Computed values

crystal, symmetry, system, method, remark, result
Hf3 N4 Ta1, P4/mmm, on the lattice of Hf3ZrN4, mBEEF, -, DOS within ~0.2 eV of E_F 0.291 states/eV per atom
Y3Rh2Ag, P4/mmm, -, MACE-MPA-0 (machine-learned potential), without LO-TO splitting, highest phonon wavenumber at q = 0 (without LO–TO splitting) 163 cm⁻¹
Ba2 O8 Sn3, C2/m, +0.75% biaxial strain in the (001) plane, HSE, without LO-TO splitting, highest phonon wavenumber at q = 0 (without LO–TO splitting) 628 cm⁻¹
Rb2HfCl4Br2, I4/mmm, -, GAM, doubtful, CBM effective mass 1.86 m₀
Al2 As2 Ca1, R-3m, -, vdW-DF3-opt2, doubtful: the gap is so narrow that the bands may be inverted, CBM effective mass 0.34 m₀
Ca1 Ge4 Ir4 Sr1, Cmmm, +1.5% biaxial strain in the (001) plane, r²SCAN, -, unit-cell parameter a 5.999 Å; cell length b 10.72 Å; c-axis length 5.873 Å; mass per unit volume 10.44 g/cm3; avg. NN distance r_NN 2.620 Å; shortest center-to-vertex distance in the Ge coordination polyhedron 2.463 Å
BaAgCuAs2, I-4m2, on the lattice of BaMgCuAs2, GGA-PBEsol, -, DOS within ~0.2 eV of E_F 0.502 states/eV per atom; direction-averaged ω_p 4.304 eV; unscreened plasma energy in the basal plane 4.507 eV; Drude plasma frequency for light polarized along c 3.867 eV; mean ρ_0 × λ over crystal directions 15.07 10⁻¹⁶ Ω m²; ρλ perpendicular to the c-axis 13.86 10⁻¹⁶ Ω m²
Mo2AlSb3, P-4m2, -, HSE, -, DOS within ~0.2 eV of E_F 0.207 states/eV per atom; spin polarization ratio near the Fermi energy 39.78 %; largest single-site spin moment (m_max) 0.861 μ_B
WP2, C2/m, +1.8% shear strain between [100] and [010], GGA-PBEsol, -, electron-phonon interaction constant lambda 0.331; electron mean free path (EMFP) at room temperature 6.247 nm
Al5 As2 P1 Sb2, R3m, -, PET-MAD-S 1.6 (machine-learned potential), -, formation enthalpy -0.44 eV per atom
As3 Pd1 Zr2, P-4m2, -, PBEsol+DMFT, -, largest screened d-shell local moment in the paramagnetic phase 0.011 μ_B; highest instantaneous on-site magnetic moment of the d electrons 0.793 μ_B; quasiparticle mass enhancement factor m*/m_b 1.008
C1 Ge1 Si1, P3m1, -3% uniaxial strain along [0001], r2SCAN+SOC, doubtful, energy relative to the unstrained structure 10.75 meV/atom